Computed values

r2SCAN meta-GGA run on ordered Sn0.125Si0.375Ge0.5 (P-43m) finished: density = 4.455 g/cm³, mean distance to the nearest neighbour = 2.446 Å, lattice constant a = 5.687 Å, mean distance from Si to its 4 nearest neighbours = 2.428 Å, mean distance from Sn to its 4 nearest neighbours = 2.575 Å
RPBE run on AgAl3 (P4/mmm), neutral Al_{i} defect, (001) biaxial strain ε = -1%, 32-atom cell, Ag-rich limit (remark: doubtful: it includes the strain energy of another functional's geometry) finished: formation energy = 2.87 eV
DFT-LDA run on C2Ge2Si3Ta (Cm) finished: density of states within about 0.4 eV of the Fermi level = 0.259 states/eV per atom
r2SCAN meta-GGA run on Al2AsGa4P5 (Pmm2), neutral Ga_{P} defect (site 5 of 5), periodic cell with 48 atoms (remark: doubtful: the moment doesn't fit the electron count, so bands are partly filled on this k-mesh) finished: net spin moment of the cell = 1.288 μB, largest spin moment on one atom = 0.144 μB
MACE-MPA-0+D3(BJ) (machine-learned potential) run on InGaAl2P4 (P-42m), neutral In vacancy, 32-atom cell, from the pure elements finished: formation energy = 2.99 eV
DFT (PBEsol) run on 9R Li (R-3m), neutral V_{Li} defect (site 2 of 2), 48-atom supercell, referenced to the pure elements finished: formation energy = 0.66 eV
r2SCAN+rVV10 run on hexagonal NiSb, (11-20) surface plane, t_film = 7.8 Å finished: density of states within about 0.4 eV of the Fermi level = 0.547 states/eV per atom
MEAM (force field) run on Cr3Fe2 (C2/m) finished: volume = 11.9 Å³ per atom
DFT (PBEsol) run on ScAlN2 (P4/mmm), neutral Al vacancy, 32-atom cell finished: largest spin moment on one atom = 0.075 μB
PET-OMat-S (machine-learned potential) run on Bi2O6Zn (P4_2/mnm), (001) surface plane, t_film = 14.9 Å finished: surface energy = 1.49 J/m²
DFT (PBEsol) run on CoNiSi4 (P4/mmm) finished: lattice constant a = 3.773 Å, lattice constant c = 5.323 Å, density = 5.039 g/cm³, mean distance to the nearest neighbour = 2.300 Å, shortest distance between two atoms = 2.296 Å
GFN1-xTB (tight binding) run on NbS3SeW (P3m1), neutral W_{i} defect, 24-atom supercell at +2% (0001) epitaxial strain (remark: doubtful: the cells may differ in a second way, such as a distortion that only some of them made, so their differences needn't come from the stated change) finished: density of states within about 0.4 eV of the Fermi level = 0.478 states/eV per atom
DFT (PBEsol) run on Ta4ZnSiC2 (P-6m2), neutral Ta interstitial, 32-atom cell finished: density of states within about 0.4 eV of the Fermi level = 0.386 states/eV per atom
rev-vdW-DF2 run on Bi2GeSeTe3 (R3m) finished: formation energy = -0.04 eV per atom
DFT-LDA run on L11 CuNi (R-3m) finished: theoretical band gap = 0.00 eV
MACE-MPA-0 (machine-learned potential) run on GeHfO4 (P2/c) finished: bulk modulus = 165 GPa [measured: GeHfO4 (I41/a): bulk modulus 242 GPa]